Calculated properties

Within r2SCAN+rVV10, TbH2Br [R-3m] is found to have a monolayer thickness between outermost atomic centers of 7.09 Å, a relaxation strain of the exfoliated layer of 0.0 %, a repeat distance per layer in the bulk of 10.28 Å and a minimum interatomic separation between neighbouring layers of 3.86 Å.
Within r2SCAN+rVV10, Ni2TiTe3 [P2_1/m] is found to have a monolayer thickness between outermost atomic centers of 3.73 Å, a relaxation strain of the exfoliated layer of -0.4 %, a repeat distance per layer in the bulk of 6.70 Å and a minimum interatomic separation between neighbouring layers of 3.85 Å.
Within r2SCAN+U+rVV10, Ca2MnO3Cl [P4/nmm] is found to have a monolayer thickness between outermost atomic centers of 12.07 Å, a relaxation strain of the exfoliated layer of -0.4 %, a repeat distance per layer in the bulk of 14.14 Å and a minimum interatomic separation between neighbouring layers of 3.40 Å.
InS [R-3m] was studied in r2SCAN+rVV10, where its monolayer thickness between outermost atomic centers equals 5.15 Å, its relaxation strain of the exfoliated layer equals -0.3 %, its repeat distance per layer in the bulk equals 8.14 Å and its minimum interatomic separation between neighbouring layers equals 3.75 Å.
Within r2SCAN+rVV10, UBrClF [R3m] is found to have a monolayer thickness between outermost atomic centers of 3.70 Å, a relaxation strain of the exfoliated layer of 0.0 %, a repeat distance per layer in the bulk of 6.63 Å and a minimum interatomic separation between neighbouring layers of 3.79 Å.
C6H6CoNO3P [P-1] was studied in r2SCAN+rVV10, where its monolayer thickness between outermost atomic centers equals 8.52 Å, its repeat distance per layer in the bulk equals 8.31 Å and its minimum interatomic separation between neighbouring layers equals 2.16 Å.
Nb2NiSe4S2 [C2/m] was studied in r2SCAN+rVV10, where its monolayer thickness between outermost atomic centers equals 3.41 Å, its repeat distance per layer in the bulk equals 6.07 Å and its minimum interatomic separation between neighbouring layers equals 3.53 Å.
Within r2SCAN+rVV10, ScHf3Te8 [R-3m] is found to have a monolayer thickness between outermost atomic centers of 3.54 Å, a repeat distance per layer in the bulk of 6.91 Å and a minimum interatomic separation between neighbouring layers of 4.10 Å.